Calculated properties

ωB97M-V//ωB97X-D3(BJ) run on gaseous MoHCl2, name: dichlorohydridomolybdenum finished: Mo 4d AO contribution to the ionized MO (vertical ionization) = 69 %, Cl 3p AO contribution to the ionized MO (vertical ionization) = 28 %, RMS radius of the orbital vacated by vertical ionization = 1.6 Å
ωB97M-V//ωB97X-D3(BJ) run on gaseous MoMe3, name: trimethylmolybdenum finished: Mo 4d AO contribution to the ionized MO (vertical ionization) = 70 %, Mo 5s AO contribution to the ionized MO (vertical ionization) = 17 %, C 2p AO contribution to the ionized MO (vertical ionization) = 9 %, RMS radius of the orbital vacated by vertical ionization = 1.4 Å
ωB97M-V//ωB97X-D3(BJ) run on gaseous Mo(NtBu)(NH2)2, name: diamido(tert-butylimido)molybdenum (remark: a ground state's spin is unsure) finished: Mo 4d AO contribution to the ionized MO (vertical ionization) = 70 %, Mo 5s AO contribution to the ionized MO (vertical ionization) = 24 %, RMS radius of the orbital vacated by vertical ionization = 1.5 Å
ωB97M-V//ωB97X-D3(BJ) run on gaseous MoCp(OH), name: (cyclopentadienyl)(hydroxo)molybdenum finished: Mo 4d AO contribution to the ionized MO (vertical ionization) = 84 %, C 2p AO contribution to the ionized MO (vertical ionization) = 15 %, RMS radius of the orbital vacated by vertical ionization = 1.4 Å
ωB97M-V//ωB97X-D3(BJ) run on gaseous MoCl3(NH2), name: amidotrichloromolybdenum finished: Mo 4d AO contribution to the ionized MO (vertical ionization) = 59 %, Cl 3p AO contribution to the ionized MO (vertical ionization) = 31 %, N 2p AO contribution to the ionized MO (vertical ionization) = 7 %, RMS radius of the orbital vacated by vertical ionization = 1.7 Å
ωB97M-V//ωB97X-D3(BJ) run on gaseous Mo(NCMe), name: (acetonitrile)molybdenum finished: Mo 4d AO contribution to the ionized MO (vertical ionization) = 56 %, Mo 5s AO contribution to the ionized MO (vertical ionization) = 32 %, N 2p AO contribution to the ionized MO (vertical ionization) = 6 %, RMS radius of the orbital vacated by vertical ionization = 1.6 Å
ωB97M-V//ωB97X-D3(BJ) run on gaseous MoHCl4, name: tetrachlorohydridomolybdenum finished: Mo 4d AO contribution to the ionized MO (vertical ionization) = 60 %, Cl 3p AO contribution to the ionized MO (vertical ionization) = 37 %, RMS radius of the orbital vacated by vertical ionization = 1.7 Å
ωB97M-V//ωB97X-D3(BJ) run on gaseous MoCpCl2, name: dichloro(cyclopentadienyl)molybdenum finished: Mo 4d AO contribution to the ionized MO (vertical ionization) = 64 %, Cl 3p AO contribution to the ionized MO (vertical ionization) = 28 %, C 2p AO contribution to the ionized MO (vertical ionization) = 5 %, RMS radius of the orbital vacated by vertical ionization = 1.7 Å
ωB97M-V//ωB97X-D3(BJ) run on gaseous Mo(EtCp)H2, name: (ethylcyclopentadienyl)dihydridomolybdenum finished: Mo 4d AO contribution to the ionized MO (vertical ionization) = 78 %, H 1s AO contribution to the ionized MO (vertical ionization) = 10 %, C 2p AO contribution to the ionized MO (vertical ionization) = 7 %, RMS radius of the orbital vacated by vertical ionization = 1.4 Å
ωB97M-V//ωB97X-D3(BJ) run on gaseous MoCp(OMe), name: (cyclopentadienyl)(methoxo)molybdenum finished: Mo 4d AO contribution to the ionized MO (vertical ionization) = 84 %, C 2p AO contribution to the ionized MO (vertical ionization) = 15 %, RMS radius of the orbital vacated by vertical ionization = 1.4 Å
ωB97M-V//ωB97X-D3(BJ) run on gaseous MoHF4, name: tetrafluorohydridomolybdenum finished: Mo 4d AO contribution to the ionized MO (vertical ionization) = 68 %, F 2p AO contribution to the ionized MO (vertical ionization) = 27 %, portion of the vertically ionised orbital falling outside the shells occupied in the free atoms = 5 %, RMS radius of the orbital vacated by vertical ionization = 1.3 Å
ωB97M-V//ωB97X-D3(BJ) run on gaseous Mo(allyl)(CO), name: (allyl)(carbonyl)molybdenum (remark: a ground state's spin is unsure) finished: Mo 4d AO contribution to the ionized MO (vertical ionization) = 72 %, O 2p AO contribution to the ionized MO (vertical ionization) = 14 %, C 2p AO contribution to the ionized MO (vertical ionization) = 11 %, RMS radius of the orbital vacated by vertical ionization = 1.6 Å